Simulation summary

Crystal	Space group	System	Functional	Remark	Result
clean W(110)	-	dicarbonyl(cyclopentadienyl)cobalt adsorbed, lateral cell area: 1.13 nm²	transition-state theory on optB88-vdW//r2SCAN+rVV10	not checked against measurements; the adsorbed molecule has a nearly broken bond	Arrhenius activation energy Ea,des for desorption of the intact molecule, T = 250 °C 4.28 eV; lg(k_des/s⁻¹), molecular desorption, T = 150 °C -30.9; lg(k_des/s⁻¹), molecular desorption, T = 250 °C -21.1; lg(k_des/s⁻¹), molecular desorption, T = 350 °C -14.5; lg(k_des/s⁻¹), molecular desorption, T = 450 °C -9.8
free pair of neutral fluorine and tellurium atoms	-	lowest electronic state found, relative to the separated-atom limit	scalar-relativistic MP2	not checked against measurements	E_int at R = 0.2 Å 8552.5 eV; E_int at R = 0.25 Å 5265.5 eV; E_int at R = 0.3 Å 3471.2 eV; E_int at R = 0.35 Å 2420.0 eV; E_int at R = 0.4 Å 1739.0 eV; E_int at R = 0.45 Å 1262.1 eV
H-covered Ge(001)-2×1	-	loss peak (mostly the antisymmetric Ge-H stretch of GeH2 bonded to two Ge) in the infrared difference spectrum (after less before, reacting groups only, field normal to the surface, 20 cm-1 line width) of the step H* + H* → H2(g) (with both atoms from the first of two neighbouring top atoms that aren't dimerised (GeH-H and GeH-H); each site atom also has an outer H), 2.6 nm² cell	r2SCAN+rVV10	the product may have lower forms	harmonic normal-mode frequency 2111 1/cm
substitutional Cl at the O site in a-InGaZnO with In:Ga:Zn = 1:4:1	-	O site originally coordinated by three Ga atoms at 1.90, 1.90 and 1.92 Å	DD-PBE0	a learned potential made the glass; not checked against measurements; one site in one model; may include the glass's own relaxation; includes a lasting rearrangement of the glass	transition level ε(+/−) measured down from the CBM 0.20 eV
wurtzite GaN alloyed with Mg and Zr at 16.7% and 16.7% of the cation sites, respectively	-	(0001) film, equibiaxial strain 0%, one SQS realization, cell contents Ga32Mg8Zr8N48	LDA	not checked against measurements	open-circuit LA velocity along c, vL^D 6.99 km s⁻¹
OH-terminated amorphous SiO2 (4.1 OH nm⁻²)	-	RuO4 adsorbed on a full inhibitor layer of 1,2,4-triazole (bound by triazole + OH* → C2H2N3* + H2O; 3.4 per nm²), less one molecule per cell,, 1.45 nm² surface unit cell, gas-phase pressure of 10 Pa	transition-state theory on optB88-vdW//r2SCAN+rVV10	not checked against measurements; one patch of a glass that a learned potential made; the slab has a lower form; with estimated vibrations	log10 θeq of the intact molecule at 250 °C, neglecting reactions -6.7
H-elimination step cyclo[CH(O)CH2CH2CHCHCH2CH2CH]* → cyclo[CCH2CH2CHCH(O)CH2CH2CH]* + H* on an Ir(211) slab	-	-	harmonic transition-state theory on RPBE//rev-vdW-DF2	-	log10(kf/s⁻¹) at 200 °C 12.7; log10(kf/s⁻¹) at 300 °C 12.8; log10(kf/s⁻¹) at 400 °C 12.8; log10 of the reverse reaction rate per site in s⁻¹ at unit coverages and 300 °C 6.2
regular O atom near the interface of amorphous Al2O3 on ZnO(11-20)	-	1.3 Å into the amorphous Al2O3 from interface 2, total charge +1, reaction: O-H → H on another O, sought towards the channel's middle	HISS	one path at one site in one model; the reactants have a lower arrangement; not checked against measurements	activation barrier in the forward direction 0.08 eV; energy change of the reaction (products minus reactants) -0.48 eV
Si–O bond cleavage in SiF3-OSi(OH)3 (a cluster model of SiO2) by aqueous NH2OH attacking through its O atom	-	3 additional explicit water molecules, 1 M etchant, associative mechanism	ωB97M-V/C-PCM//B3LYP-D4	this method missed its lab check; a lower path may exist	Gibbs energy of activation at 25 °C taken as the largest increase from the reactants or any preceding minimum 43.5 kJ mol⁻¹; base-10 logarithm of the per-bond Eyring rate in s⁻¹ at 25 °C and an etchant concentration of 1 mol L⁻¹ 5.2
gas-phase dissociative electron attachment e⁻ + Ge(OH)(dmamp) → Ge(dmamp) + OH⁻	-	dmamp: 1-dimethylamino-2-methyl-2-propoxo	r2SCAN-D4//ωB97X-D3(BJ)	not checked against measurements	0 K thermochemical threshold energy 2.71 eV
bare TiN(100)	-	MoOF4 adsorbed on a full inhibitor layer of bis(dimethylamino)dimethylsilane (bound by SiMe2(NMe2)2 → SiC4H12N* + C2H6N*; 1.1 per nm²), 1.78 nm² cell	transition-state theory on optB88-vdW//r2SCAN+rVV10	not checked against measurements; its electronic state is in doubt; with estimated vibrations	Arrhenius activation energy Ea,des for desorption of the intact molecule, T = 400 °C 4.44 eV; lg(k_des/s⁻¹), molecular desorption, T = 250 °C -24.5; lg(k_des/s⁻¹), molecular desorption, T = 400 °C -14.9; lg(k_des/s⁻¹), molecular desorption, T = 550 °C -8.8
F⁻ binding to [GaF2(H2O)4]⁺ in water (giving [GaF3(H2O)3] + H2O)	-	-	r2SCAN-D4/SMD//B3LYP-D4 with 12 explicit outer waters	the same calculation in ωB97M-V/SMD missed its lab check; the method's mean absolute error on like measurements is 1.9 log units	decadic logarithm of the complexation constant at 25 °C 3.1
the reaction MoF5(g) + 5/2 H2(g) → Mo(s) + 5 HF(g)	-	-	ωB97M(2) with measured sublimation enthalpies	the same calculation in ωB97M-V missed its lab check	enthalpy of reaction at 298 K -0.44 eV
a free-standing (101) film of 8 cation layers cut from polar orthorhombic (Pca21) HfO2	-	polar axis c, with 1 NH3 taken up on each face per 36 Å² cell	one-shot HSE06 on r2SCAN+rVV10 orbitals and geometries	not checked against measurements; it may have no barrier to the lower form; sensitive to the arrangement of H; only metastable; the k-mesh can miss a band edge	EA (bulk band edge, positive polar face) 0.04 eV; electron affinity from the bulk CBM at the negative polar surface 2.28 eV
gaseous GeCl4(NH3)	-	name: amminetetrachlorogermanium	ωB97X-D3(BJ)	-	distance from the Ge centre to the nearest ligand Cl atom 2.154 Å; max. central atom-ligand distance d(Ge-Cl) 2.169 Å; r(Ge-N) 2.218 Å; smallest Cl–Ge–Cl bond angle 97 °; θ_max(Cl–Ge–Cl) 118 °; minimum Cl-Ge-N angle 83 °
pristine (110) facet of RuAl	-	recoil ejection of Al from the surface, kick along the outward normal to the Al atom, which has 6 Al-Ru and 4 Al-Al bonds to the surface and lies 0.01 Å below the highest atom, 1.00 nm² cell at 0 K, one trajectory after a recoil of 7.821 eV	r2SCAN molecular dynamics	-	perpendicular kinetic energy E⊥ of Al at 7.29 fs 7.29 eV; perpendicular kinetic energy E⊥ of Al at 15 fs 6.22 eV; perpendicular kinetic energy E⊥ of Al at 22 fs 5.10 eV; perpendicular kinetic energy E⊥ of Al at 31.51 fs 3.80 eV; perpendicular kinetic energy E⊥ of Al at 42.53 fs 2.84 eV; perpendicular kinetic energy E⊥ of Al at 52.99 fs 2.25 eV
the gas-phase ligand exchange SiH3N(CH3)2 + Al(N(CH3)2)3 → SiH2(N(CH3)2)2 + AlH(N(CH3)2)2	-	-	transition-state theory with Eckart tunneling on ωB97M-V//ωB97X-D3(BJ)	not checked against measurements; a lower saddle may exist; overstated, as the saddle lies below the reactants	decadic logarithm of the fraction of reactive collisions in the infinite-pressure limit at 100 °C -7.5; decadic logarithm of the fraction of reactive collisions in the infinite-pressure limit at 200 °C -7.5; decadic logarithm of the fraction of reactive collisions in the infinite-pressure limit at 300 °C -7.6; decadic logarithm of the fraction of reactive collisions in the infinite-pressure limit at 400 °C -7.6
the aqueous equilibrium [CdF3(H2O)2]⁻ + F⁻ ⇌ [CdF4]²⁻ + 2 H2O	-	-	DLPNO-CCSD(T)/CBS//B3LYP-D4 plus ωB97M-V/SMD solvation with no outer waters	the same calculation in ωB97M-V/SMD missed its lab check; the method's mean absolute error on like measurements is 9.5 log units	decadic logarithm of the complexation constant at 25 °C 9.5
Co substituting for Si at the coincidence interface of Si-terminated CoSi2(111) with N-terminated WC-type TaN(0001)	-	one antisite atom per 0.86 nm², matched at 7:12 surface cells, rotated by 10.9°, TaN strained by -2.2% and -2.2%	RPBE	the same calculation in r2SCAN missed its lab check; an idealized interface, with no sites tried inside the TaN; a lower structure may exist; the clean interface may be only metastable; the conductor would break within itself first; the fracture surfaces are metastable	per-antisite change in the ideal work of separation (Rice–Wang), CoSi2 fracture surface, negative if embrittling -0.55 eV
amorphous TiO2 with 4.1 OH per nm²	-	reaction O-H* + Hf(NMe2)4 → O-Hf(NMe2)3* + HNMe2 (Hf(NMe2)4 = tetrakis(dimethylamido)hafnium) at a full inhibitor layer of pyridine (bound by pyridine + H* → C5H6N*; 1.4 per nm²), 1.46 nm² cell, gas at 10 Pa	transition-state theory on optB88-vdW//r2SCAN+rVV10	not checked against measurements; from a constrained structure, not a true saddle; includes a rearrangement of the surface; one patch of a glass that a learned potential made; the reference layer relaxed to a lower form; with estimated vibrations	log10(k_rev/s⁻¹) at 250 °C 3.1
aqueous cleavage of the Si-O bond of Si(OSiH3)F2-OSiH3 (a cluster model of SiO2) by water (helped by acetic acid)	-	3 additional explicit water molecules, 1 M etchant, associative mechanism	r2SCAN-D4/SMD//B3LYP-D4	this method missed its lab check	free energy of the pre-reaction complex with respect to the isolated reactants at 25 °C 27.1 kJ mol⁻¹; free energy of the Si–O bond-forming transition state TS1 relative to the isolated reactants at 25 °C 43.2 kJ mol⁻¹; ΔG for forming the first intermediate, an adduct, from the separate reactants at 25 °C 20.9 kJ mol⁻¹; Gibbs free energy of TS2 (2 H transfers) relative to the separated reactants at 25 °C 32.3 kJ mol⁻¹; relative Gibbs energy of the adduct INT2 (25 °C, separated reactants as zero) 21.7 kJ mol⁻¹; Gibbs free energy of TS3 (H transfer) relative to the separated reactants at 25 °C 32.1 kJ mol⁻¹
an adatom of S on free-standing monolayer 2H-MoS2	-	-	r2SCAN+rVV10	not checked against measurements	binding energy of the free neutral atom to the sheet (positive if bound) 2.03 eV
amorphous In-Ga-O with In:Ga = 1:1	-	In atom (neighbours O at 2.04, 2.05, 2.10 and 2.28 Å; nearest metal Ga at 3.07 Å; 2.33 Å from the defect) at an O vacancy holding one H (charge 0; as H on metal; the missing O was bonded to 3 In and 1 Ga; nearest metals In at 1.6 Å, Ga at 2.2 Å, In at 2.3 Å, In at 3.3 Å and Ga at 3.6 Å)	r2SCAN	not checked against measurements; a learned potential made the glass; this method's Ga and In couplings were 30 to 70% too small in two measured radicals; the isotropic part lacks core polarization; this form is never the stable one in HSE06	Fermi contact term for ¹¹⁵In 738 MHz; ¹¹⁵In hyperfine interaction along the principal axis of weakest coupling 690 MHz; principal ¹¹⁵In hyperfine coupling constant of intermediate magnitude 694 MHz; ¹¹⁵In hyperfine interaction along the principal axis of strongest coupling 828 MHz
gas-phase dissociative ionization e⁻ + SiHMe → SiH⁺ + CH3 + 2 e⁻	-	-	B2GP-PLYP-D3(BJ)//ωB97X-D3(BJ)	not checked against measurements	0 K thermochemical threshold energy 10.90 eV
gas-phase dissociative ionization e⁻ + SiCpMe3 → SiCpMe2⁺ + CH3 + 2 e⁻	-	-	r2SCAN-D4//ωB97X-D3(BJ)	not checked against measurements	0 K thermochemical threshold energy 9.10 eV
gaseous Os2(C5HF6N2)2(CO)6 in the saturated vapor over solid Os2(C5HF6N2)2(CO)6 (C5HF6N2 has SMILES FC(F)(F)c1cc(C(F)(F)F)[n-]n1)	-	molecular crystal, SG P-421m, 2 f.u./primitive cell	r2SCAN-D4//rev-vdW-DF2	the same calculation in rev-vdW-DF2 missed its lab check on differences between like compounds; melting and decomposition are ignored; this method overstates metal-organics' vapor pressures, on average over tenfold	equilibrium mole fraction at the temperature corresponding to a vapor pressure of 1 mmHg 1
InGaZnO4 (amorphous, low density, 5.53 g/cm³)	-	O atom (bonded to 2 In and 2 Zn; 3.46 Å from the defect) at interstitial H (charge -1; as a hydroxyl; nearest metals Ga at 2.4 Å, Zn at 2.5 Å, In at 3.1 Å, Ga at 3.4 Å and Zn at 3.6 Å)	LAK on r2SCAN geometries	such values missed their lab check; a learned potential made the glass; metals trap two of the electrons, and in HSE06 such forms are almost never as stable as charge +1; includes a lasting rearrangement of the glass	¹⁷O quadrupolar coupling constant C_Q 2.19 MHz
single Ag atom on free-standing monolayer 1H-MoSe2 with one Se of the top layer substituted by O	-	-	HSE06+rVV10 on r2SCAN+rVV10 geometries	the same calculation in r2SCAN+rVV10 missed its lab check	E_bind at the most favourable binding site, free-atom reference, positive when bound 0.80 eV; transition-state energy relative to the isolated atom, for passage through the sheet 2.77 eV; energy at the global minimum site vs. adatom on the pristine sheet -0.07 eV; transition-state energy of through-layer migration, adatom on the pristine layer as reference 3.50 eV
titanium aluminide (TiAl)	P4/mmm	substrate-free layer, 0.42 nm thick, parallel to the (110) plane, indices of the four-atom cell, 3 atomic layers, both faces Al-terminated, 300 K, current along [1-10]	PBEsol on rescaled r2SCAN geometries	not checked against measurements	ballistic conductance per unit width G/W 4.61 G₀/nm; area-normalized ballistic conductance 0.852 ×10¹⁵ S/m²; ballistic conductance per area normalized to the bulk value 0.960; electrical conductivity normalized to the bulk value for the same constant relaxation time 1.21
CO2 on CO-precovered Ru(0001) (5.9 CO/nm²)	-	simulation cell of 1.02 nm² in the surface plane	optB88-vdW//rev-vdW-DF2	the same calculation in rev-vdW-DF2 missed its lab check on clean surfaces	adsorbate binding energy (negative = attractive) -0.33 eV; E_ads − E_ads(clean surface), positive if weaker 0.13 eV
the (011) surface of monoclinic (P21/c) Hf0.5Zr0.5O2	-	with water at a chemical potential of -1.5 eV from a free molecule's energy at 0 K, lowest termination found	r2SCAN+rVV10	this method missed its lab check	surface energy 1.53 J/m²
dissociative ionization of gaseous Pd(PF3)2 to Pd(PF3)⁺ + PF3 + 2e⁻ by electron impact	-	-	ωB97M-V//ωB97X-D3(BJ)	not checked against measurements	0 K thermochemical threshold energy 9.56 eV